First-principles data

- vanadium in place of an nickel atom in amorphous Ni55W45, mean over sites: PBEsol on r2SCAN geometries (remark: not checked against measurements; a learned potential made the glass; only 1 site gave a value; sites were chosen for an easy hop of the host's atom) barrier to hop into a neighbouring Ni vacancy 0.16 eV